{"formula": "ZrO2 (polar orthorhombic Pca2₁) doped with Y on 6.25% of the cation sublattice and charge-balanced by vacancies on 1.56% of O sites", "case": "(111) film, +2% biaxial strain, Zr30Y2O63 SQS cell, homogeneous polarization switching via Pbcm with O crossing the cation planes", "xc": "DFT-r2SCAN", "remark": "not checked against measurements", "ferroelectric switching energy barrier [meV per formula unit]": 158.8, "total energy change on polarization reversal with the dopant configuration frozen [meV per formula unit]": -2.3, "spontaneous polarisation along c, taken as half the switched charge [μC/cm²]": 72.4}
{"formula": "HfO2 (polar orthorhombic Pca2₁) doped with Sr on 3.12% of the cation sublattice and charge-balanced by vacancies on 1.56% of O sites", "case": "uniform switching with polar-spacer interchange, (001) film, ε_biax = +1%, one quasirandom Hf31SrO63 cell", "xc": "DFT (LDA)", "remark": "not checked against measurements", "ferroelectric switching energy barrier [meV per formula unit]": 41.4, "total energy change on polarization reversal with the dopant configuration frozen [meV per formula unit]": 19.7, "spontaneous polarisation along c, taken as half the switched charge [μC/cm²]": 49.7}
{"formula": "polar orthorhombic ZrO2 (space group 29) with a cation-site Ge fraction of 6.25%", "case": "(001) film, -1% biaxial strain, Zr30Ge2O64 SQS cell, homogeneous polarization switching via Pbcm with O crossing the cation planes", "xc": "HSE06 on r²SCAN+rVV10 geometries", "remark": "not checked against measurements", "ferroelectric switching energy barrier [meV per formula unit]": 175.3}
{"formula": "AlN (wurtzite), Mg content 16.7% and Si content 16.7% of cation sites", "case": "zero stress, one Al32Mg8Si8N48 SQS supercell, coherent switching path through the planar layered-hexagonal structure", "xc": "HSE06 on r²SCAN+rVV10 geometries", "remark": "not checked against measurements", "ferroelectric switching energy barrier [meV per formula unit]": 242.0}